Calculated properties

* cubic CaAuBi (F$\bar{4}$3m), r2SCAN structure: r2SCAN + SOC (remark: without dispersion, so weakly bound layers or chains may lie too far apart) mean Fermi velocity 6.28 ×10⁵ m/s
* acetic acid adsorbed on amorphous SiO2 with 2.1 OSiMe3 and 2.1 OH per nm², coverage 0.69 per nm², reacted: C3H7O2 (with CH3 from the surface, on Si): HSE06-D3//r2SCAN+rVV10 (remark: not checked against measurements; one small patch, and a learned potential made the glass; the surface is metastable, as it has a lower form; other products may be lower) reactive adsorption energy from the gas (negative if exothermic) -1.21 eV
* isolated Al⁰–Zr⁰ atom pair, lowest electronic state found, relative to the separate atoms: scalar-relativistic r2SCAN (remark: not checked against measurements) interaction energy (0.5 Å apart) 1052.4 eV, interaction energy (0.6 Å apart) 587.4 eV, interaction energy (0.7 Å apart) 354.1 eV, interaction energy (0.8 Å apart) 229.9 eV
* O-site F dopant in amorphous InGaZnO (In/Ga/Zn = 2/3/1), mean over sites: HSE (remark: a learned potential made the glass; not checked against measurements) reaction energy of filling the O vacancy (negative if favourable) (from ½F2, charge 0 when empty and +1 when filled, Fermi level at the conduction band minimum) -4.12 eV, reaction energy of filling the O vacancy (negative if favourable) (from ½F2, charge +2 when empty and +1 when filled, Fermi level at the conduction band minimum) -4.48 eV
* sapphire (aluminium oxide), V$_{Al}$–H$_{i}$, charge -2, C1 symmetry, local vibrational mode: the highest of 3, mainly a stretch of O-H: r²SCAN anharmonic fundamental wavenumber (along this mode alone) 3161 cm-1, anharmonic first-overtone wavenumber 6084 cm-1, anharmonic fundamental wavenumber (with D in place of H) 2347 cm-1, anharmonic H/D wavenumber ratio 1.347, anharmonic change of the wavenumber (from the harmonic one) -6.5 %
* tetragonal TiAl$_{3}$ (titanium trialuminide) (I4/mmm), vacancy-assisted sodium migration, on Al's site, paired with a vacancy of Al: PBEsol on r2SCAN geometries (remark: not checked against measurements; an upper bound; activation energies built on it missed their lab check) migration barrier (within the (001) plane) 0.97 eV, upper bound on the migration barrier (in all three dimensions) 1.46 eV, top of the highest hop in which the guest moves (above the lowest guest-vacancy pair) 0.17 eV
* Al(acac)* → Al* + acac* on the Ru(10$\bar{1}$1) surface, acac: acetylacetonate: rev-vdW-DF2 (remark: this method puts whole depositions too far uphill) reaction energy (each species adsorbed separately) 0.12 eV
* gaseous CrOF, name: fluorooxochromium: ωB97M-V//ωB97X-D3(BJ) ground-state spin multiplicity 4
* bare tungsten(110), reaction Hf(NEtMe)4 → C12H31HfN4* + H* (by C-H scission; Hf(NEtMe)4 = tetrakis(ethylmethylamido)hafnium) at a full inhibitor layer of acetic acid (bound by AcOH → C2H3O2* + ½ H2; 7.4 per nm²), less one molecule per cell,, 1.48 nm² cell: r2SCAN+rVV10 (remark: not checked against measurements; an unconfirmed saddle) transition-state energy (relative to the separated reactants) 1.25 eV, activation barrier (from the adsorbed state) 1.85 eV, shift of the transition-state energy by the inhibitor (inhibited less uninhibited surface, each at its best site) 4.66 eV
* interstitial H in amorphous In-Ga-Zn oxide (In:Ga:Zn = 1:3:6), Fermi level at the conduction band minimum, against ½H2: DD-PBE0 (remark: a learned potential made the glass; not checked against measurements) standard deviation over sites of the formation energy (charge +1) 0.23 eV, standard deviation over sites of the formation energy (charge -1, counting only the hydride at -1) 0.34 eV
* anatase TiO$_{2}$:Ca,Ta (1 Ca and 2 Ta at Ti sites, 16-formula-unit cell), lowest arrangement found, stress-free, space group P1: r2SCAN+rVV10 (remark: not checked against measurements) mean bond length of Ti 1.948 Å, shortest bond of Ti 1.814 Å, effective coordination number of Ti 5.8, largest displacement of Ti from its ideal site 0.17 Å, mean bond length of Ca 2.180 Å, shortest bond of Ca 2.111 Å
* the second intermediate in the aqueous cleavage of the Si-Si bond of Si(SiH3)F2-SiH3 (a cluster model of silicon) by F⁻ with NH4⁺, 3 further explicit waters, etchant at 1 mol/L, its parts already together, associative path; at this point: with the bond broken and a new group on the center: ωB97M-V/SMD//B3LYP-D4 intrinsic atomic orbital charge on the central Si 1.66 e, intrinsic atomic orbital charge on the leaving Si -0.25 e, Si-O Wiberg bond order (new bond) 0.57
* a-InGaZnO (In:Ga:Zn = 3:1:1), O atom (bonded to 3 In and 1 Ga; 2.60 Å from the defect) at an O vacancy holding one H (charge -1; as H on metal; the missing O was bonded to 3 In and 1 Ga; nearest metals Ga at 1.4 Å, In at 2.0 Å, In at 2.5 Å, In at 3.6 Å and Ga at 3.9 Å): r²SCAN (remark: not checked against measurements; a learned potential made the glass; metals trap two of the electrons, and in HSE06 such forms are almost never as stable as charge +1; without the cell's charged background, about 0.2 eV higher per unit of positive charge; with the core hole its sign may differ) initial-state O 1s binding-energy shift (relative to its element's mean in the defect-free film) 0.16 eV, initial-state O 1s binding-energy shift (relative to the same atom without the defect) 0.13 eV
* diamond cubic elemental silicon (Fd$\bar{3}$m), point defect Ti$_{i}$, charge +2, spin 1, about C3v symmetry, nucleus: Si with 4 Si at 2.34 to 2.36 Å, 4.82 Å from the atom with the most spin, mean of 3 alike: PBEsol on HSE06 geometries net spin on the atom (in its Voronoi cell) 0.012 electrons
* gaseous Co(CO)(NO)(NCMe), name: (acetonitrile)(carbonyl)(nitrosyl)cobalt: r2SCAN-D4//ωB97X-D3(BJ) (remark: not checked against measurements) vertical ionization energy 6.78 eV, adiabatic ionization energy 6.75 eV
* electron-induced loss of a singly charged chlorine cation from gas-phase CClI$_{2}$ leaving neutral CI$_{2}$ and 2 free electrons: r2SCAN-D4//ωB97X-D3(BJ) (remark: not checked against measurements) thermochemical threshold energy at 0 K 16.23 eV